When the (01$\bar{1}$5) AlCo$_{2}$Fe$_{2}$ surface [R$\bar{3}$m, rhombohedral] is calculated with PET-MAD, on structures that it relaxed and DFT didn't (remark: on (01−15), with the saddle 0.27 eV below the gas), the H$_{2}$O dissociation barrier starting from the gas-phase molecule, with energies and relaxed structures from a machine-learned interatomic potential is 0.00 eV.